a vacuum-separated Hf0.5Zr0.5O2 (010) slab containing 6 cation planes and constructed from the antipolar orthorhombic structure (space group Pbca) (indexed with a = 10.0 Å, b = 5.2 Å, c = 5.1 Å, alternating Hf/Zr planes, -1.5% in-plane biaxial strain, unpassivated) was studied in one-shot HSE06 on r2SCAN+rVV10 orbitals and geometries (remark: not checked against measurements; the k-mesh can miss a band edge), where its E_vac − E_CBM(bulk) at the surface with the higher vacuum level equals 3.38 eV and its EA (bulk band edge, lower-vacuum-level surface) equals 3.18 eV.
Within one-shot HSE06 on r2SCAN+rVV10 orbitals and geometries, an unsupported 5-cation-layer (111) slab cleaved from ferroelectric o-HfO2 (Pca21) (bulk P along [001], NH-substituted surfaces (4 O replaced per 45 Å² on each)) (remark: not checked against measurements; sensitive to the arrangement of H; the k-mesh can miss a band edge) is found to have an EA (bulk band edge, positive polar face) of -0.68 eV and an Eea relative to the bulk conduction-band edge (negatively polarised face) of 0.93 eV.
a free-standing (-101) slab of monoclinic (P21/c) ZrO2 with 8 cation layers (under +1.5% biaxial strain, clean surfaces) was studied in r2SCAN+rVV10 (remark: not checked against measurements; the k-mesh can miss a band edge), where its χ (bulk CBM, two-surface average) equals 2.39 eV.
Within one-shot HSE06 on r2SCAN+rVV10 orbitals and geometries, a free-standing (110) film of 4 cation layers cut from rutile (P42/mnm) TiO2 (2×1 cell, with 2 H2O taken up on each face per 38 Å² cell) (remark: not checked against measurements; sensitive to the arrangement of H; one-shot gaps come out too wide in this compound; the k-mesh can miss a band edge) is found to have an average electron affinity (EA) of the top and bottom surfaces of 3.04 eV and a calculated electronic band gap (counting any surface states) of 4.07 eV.